DFT results

When K2Mn2ReO6 [C2/m] is calculated with DFT (r2SCAN), the ΔH_f is -1.87 eV atom⁻¹.